With r²SCAN, we obtain for the Co-Al compound CoAl3 (#194) a volume per atom of 13.8 Å³ per atom.
Calculations on LaScV2O8 (lanthanum scandium vanadium oxide) (#119) with MACE-MPA-0 (machine-learned potential) yield a volume per atom of 14.0 Å³ per atom.